Simulation summary

[r2SCAN] rhombohedral Li2ZrTeO6 (space group R3): mean atoms-in-molecules (AIM) basin volume for Li = 3.1 Å³, mean atoms-in-molecules (AIM) basin volume for Zr = 10.1 Å³, mean atoms-in-molecules (AIM) basin volume for Te = 8.3 Å³, mean atoms-in-molecules (AIM) basin volume for O = 13.8 Å³
[r2SCAN] trigonal KPaNb2O8 (space group P-3m1): mean atoms-in-molecules (AIM) basin volume for K = 20.6 Å³, mean atoms-in-molecules (AIM) basin volume for Pa = 16.0 Å³, mean atoms-in-molecules (AIM) basin volume for Nb = 12.2 Å³, mean atoms-in-molecules (AIM) basin volume for O = 20.0 Å³
[r2SCAN] tetragonal La4MgAg5 (space group P4/mmm): mean atoms-in-molecules (AIM) basin volume for La = 24.7 Å³, mean atoms-in-molecules (AIM) basin volume for Mg = 8.2 Å³, mean atoms-in-molecules (AIM) basin volume for Ag = 30.4 Å³
[r2SCAN] monoclinic Sc2Ti3TaN6 (space group C2/m): mean atoms-in-molecules (AIM) basin volume for Sc = 8.3 Å³, mean atoms-in-molecules (AIM) basin volume for Ti = 8.0 Å³, mean atoms-in-molecules (AIM) basin volume for Ta = 10.8 Å³, mean atoms-in-molecules (AIM) basin volume for N = 11.8 Å³
[r²SCAN+U+rVV10] trigonal RbBiMnCl6 (space group P-31c): mean atoms-in-molecules (AIM) basin volume for Rb = 29.1 Å³, mean atoms-in-molecules (AIM) basin volume for Bi = 20.4 Å³, mean atoms-in-molecules (AIM) basin volume for Mn = 11.4 Å³, mean atoms-in-molecules (AIM) basin volume for Cl = 34.5 Å³
[r²SCAN+rVV10] monoclinic MgGa2TeSe6 (space group C2/c): mean atoms-in-molecules (AIM) basin volume for Mg = 6.2 Å³, mean atoms-in-molecules (AIM) basin volume for Ga = 14.3 Å³, mean atoms-in-molecules (AIM) basin volume for Te = 24.4 Å³, mean atoms-in-molecules (AIM) basin volume for Se = 31.6 Å³
[r2SCAN] Zr4AuGa (space group P4/mcc): mean atoms-in-molecules (AIM) basin volume for Zr = 19.4 Å³, mean atoms-in-molecules (AIM) basin volume for Au = 24.9 Å³, mean atoms-in-molecules (AIM) basin volume for Ga = 22.4 Å³
[r2SCAN] orthorhombic CsLiTiF6 (space group Pbcn): mean atoms-in-molecules (AIM) basin volume for Cs = 34.7 Å³, mean atoms-in-molecules (AIM) basin volume for Li = 3.1 Å³, mean atoms-in-molecules (AIM) basin volume for Ti = 6.5 Å³, mean atoms-in-molecules (AIM) basin volume for F = 15.9 Å³
[r2SCAN] BaLa2MgCo (space group P4/mmm): mean atoms-in-molecules (AIM) basin volume for Ba = 35.9 Å³, mean atoms-in-molecules (AIM) basin volume for La = 33.4 Å³, mean atoms-in-molecules (AIM) basin volume for Mg = 18.9 Å³, mean atoms-in-molecules (AIM) basin volume for Co = 38.6 Å³
[r2SCAN] orthorhombic Ir5PdAl6 (space group Cmmm): mean atoms-in-molecules (AIM) basin volume for Ir = 23.5 Å³, mean atoms-in-molecules (AIM) basin volume for Pd = 18.9 Å³, mean atoms-in-molecules (AIM) basin volume for Al = 4.4 Å³
[r2SCAN] monoclinic Sc6As3TeSe2 (space group C2/m): mean atoms-in-molecules (AIM) basin volume for Sc = 11.5 Å³, mean atoms-in-molecules (AIM) basin volume for As = 30.3 Å³, mean atoms-in-molecules (AIM) basin volume for Te = 35.2 Å³, mean atoms-in-molecules (AIM) basin volume for Se = 30.7 Å³
[r²SCAN+rVV10] triclinic C13H10ClNO (space group P-1): mean atoms-in-molecules (AIM) basin volume for C = 10.2 Å³, mean atoms-in-molecules (AIM) basin volume for H = 5.7 Å³, mean atoms-in-molecules (AIM) basin volume for O = 17.9 Å³, mean atoms-in-molecules (AIM) basin volume for N = 13.6 Å³, mean atoms-in-molecules (AIM) basin volume for Cl = 30.2 Å³